DFT results

- platinum palladium telluride (PtPdTe4) (C2/m), (110) face, 4.0 Å film: HSE work function φ 4.58 eV
- CaY2Ru (P4/mmm), (110) surface, 9.6 Å film: HISS work function φ 3.14 eV
- intermetallic PtPdCu2 (Fm-3m), (110) face, 10.5 Å film: r2SCAN+SOC work function φ 5.19 eV
- B2 SmRh, (110) face, 7.2 Å film: GGA-PBEsol work function φ 3.25 eV
- Zr5Ga3, (101) film, about 7 Å thick: GGA-PBEsol work function φ 3.76 eV
- Hf2Ta2CN3 (P-3m1), (11-20) face, 7.7 Å film: HISS work function φ 4.30 eV
- intermetallic RhCo4 (I4/mmm), (110) face, 3.6 Å film: HSE (remark: doubtful: the cells may be in different spin or electronic states, so their differences needn't come from the stated change) work function φ 4.32 eV
- Sc5Al3 (P4/mmm), (110) surface, 11.0 Å film: v2-sregTM work function φ 3.46 eV
- HfMo2Ga2 (P4/mbm), (101) surface, 10.6 Å film: optB88-vdW work function φ 3.67 eV
- Mg2Pd5Al (Pbam), (100) surface, 5.4 Å film: vdW-DF2 work function φ 4.39 eV
- AuAsTe (C2/m), (100) surface, 17.2 Å film: HSE (remark: doubtful: this k-mesh is coarse for a metal) work function φ 4.62 eV
- intermetallic ScZr2Au6 (C2/m), (010) face, 7.7 Å film: r²SCAN work function φ 4.41 eV
- intermetallic Au8Ag3 (C2/m), (100) face, 13.2 Å film: HISS work function φ 4.75 eV
- intermetallic Fe2Ni7 (P-31m), (0001) face, 18.1 Å film: BEEF-vdW work function φ 5.09 eV
- magnesium lanthanum phosphide (MgLa2P2), thin (100)-oriented layer, about 12 Å thick (on the ordered crystal's own axes), with Sc for the outermost La: HSE12s work function φ 3.28 eV
- potassium vanadium bromide (K2VBr6) (Fm-3m), (111) face, 17.6 Å film: LDA work function φ 5.67 eV
- Ni6AuZn5 (P2/m), (001) surface, 12.5 Å film: GGA-PBEsol (remark: doubtful: the cells may differ in a second way, such as a distortion that only some of them made, so their differences needn't come from the stated change) work function φ 4.77 eV
- intermetallic Zr3PdAu2Zn3 (P-62m), (10-10) face, 6.4 Å film: r²SCAN work function φ 4.09 eV
- intermetallic Ir2PtNiAl4 (P4mm), (110) face, 10.4 Å film: MS-PBEl work function φ 4.94 eV
- scandium zirconium nitride (ScZr2N3), thin (10-10)-oriented layer, about 11 Å thick ({211} on the underlying cubic axes), with P for the outermost N: GGA-PBEsol work function φ 4.19 eV
- intermetallic Y3Rh2Au3, thin (10-10)-oriented layer, about 12 Å thick (on the ordered crystal's own axes): GGA-PBEsol work function φ 3.50 eV
- intermetallic V2WCr3 (Cmmm), (100) face, 4.1 Å film: rMS-RPBEl work function φ 4.51 eV
- intermetallic SrMg2Y (P4/mmm), (110) face, 11.1 Å film: LDA work function φ 3.34 eV
- Ca2AgN (Cmcm), (001) surface, 4.9 Å film: r²SCAN work function φ 2.62 eV